We ran GFN1-xTB (tight binding) on a V_C^0 center (site 1 of 4) in TaSi3C4 (P3m1) (32-atom cell) and found that its electronic DOS in a window of about ±0.4 eV centered on the Fermi energy is 0.247 states/eV per atom.
We ran BLYP+D3 on wurtzite SiC(11-20) (4.6 Å film, hydrogen-capped) and found that its electron affinity (EA) is 1.4 eV.
When a N_O center in rutile TiO2 (1 in 16) is calculated with PBEsol, the a is 4.602 Å, the lattice parameter c is 2.950 Å, the doped-site bond distance d_avg, averaged over the 3 nearest neighbours is 1.989 Å and the ΔV/V (per-atom volumes) is 0.684 %.
When SnGeSTe(11-20) (R3m) (8.2 Å film) is calculated with HSE06, the electron affinity (EA) is 3.8 eV.
We ran PBE on corundum-type In2O3 and found that its calculated widest DOS gap near the Fermi level EF is 1.245 eV and its calculated HOMO-LUMO energy gap ΔEHL is 1.245 eV. Measurements on it find an optical gap of 3.7 eV (corundum (α)).
When the (10-10) facet of AuCuSn2 intermetallic (P-3m1) (11.0 Å film) is calculated with PBEsol, the electronic DOS in a window of about ±0.2 eV centered on the Fermi energy is 0.469 states/eV per atom.
We ran PBE+D3(BJ) on Fe2SSe (P4mm) (remark: doubtful) and found that its enthalpy of formation is -0.4 eV/atom.
We ran PET-OMat-S (machine-learned potential) on Ga2Sb2SeSTe4 (Imm2) and found that its enthalpy of formation is -0.1 eV/atom.
When Cd3SSe2(110) (Cmc21) (4.2 Å film) is calculated with PBE, the surface energy γ is 0.2 J m⁻².
We ran PBE on Na2CuTiS4 (P-6m2) and found that its electronic DOS in a window of about ±0.4 eV centered on the Fermi energy is 0.571 states/eV per atom.
We ran HSE06@PBE on wurtzite ZnS(11-20) (P63mc) (5.8 Å film) and found that its calculated band gap is 3.8 eV. Measurements on bulk ZnS (2H, P63mc) find a band gap of 3.91 eV (2 K, gap at Gamma).
We ran WC on the (100) facet of TiPdSi2 (titanium palladium silicide) (Pmn21) (7.8 Å film) (remark: doubtful: it includes the strain energy of another functional's geometry) and found that its surface energy γ is 1.3 J m⁻².
When Heusler LiPd2Ge (Fm-3m) is calculated with LDA, the electronic DOS in a window of about ±0.2 eV centered on the Fermi energy is 0.447 states/eV per atom and the avg. Fermi velocity vF is 7.128 10⁵ m/s.
We ran optB86b-vdW on a nanosheet of 3R-MoSe2 (4 layers) (remark: doubtful) and found that its electron affinity (EA) is 4.1 eV.
When Ga3AlAs3Sb(11-20) (P3m1) (8.3 Å film) is calculated with PBE+D4 (remark: doubtful: it includes the strain energy of another functional's geometry), the surface energy γ is 0.7 J m⁻².
We ran LDA on SnGeSeTe(11-20) (R3m) (4.2 Å film) (remark: doubtful: it includes the strain energy of another functional's geometry) and found that its surface energy γ is 0.4 J m⁻².